{"formula": "reactant complex of the gas-phase ligand exchange MoH2Cp2 + Al(CH3)3 → MoH2(CH3)Cp + Al(CH3)2Cp", "case": "singlet state", "xc": "r²SCAN-D4//ωB97X-D3(BJ)", "remark": "not checked against measurements", "relative enthalpy ΔH at 298 K (isolated reactants taken as zero) [kJ/mol]": -69.7}
{"formula": "hydroxylated monoclinic ZrO2(-111) facet bearing 4.5 bridging OH groups per square nanometer", "case": "reaction O-H* + Ru(chd)(CO)3 → O-Ru(CO)3(chd·H)* (Ru(chd)(CO)3 = tricarbonyl(1,3-cyclohexadiene)ruthenium), 1.33 nm² supercell, gas pressure 10 Pa", "xc": "transition-state theory on r²SCAN+rVV10", "remark": "this method missed its lab check on sticking probabilities; a lower path may exist; with estimated vibrations", "log₁₀ of the Arrhenius prefactor for the surface reaction starting from the adsorbed state, in s⁻¹, at 250 °C": 11.2, "decadic logarithm of the rate coefficient in s⁻¹ for reaction out of the adsorbed state at 250 °C": -8.7}